r2SCAN run on near-interface O vacancy in SiO₂/4H-SiC(112̄0), 4.0 Å into the amorphous SiO2 from interface 2, at a site bonded to 2 Si (remark: one site in one model; not converged with the cell's size; the same calculation in HSE06 missed its lab check) finished: transition level above valence band of 4H-SiC (+2/0) = 0.28 eV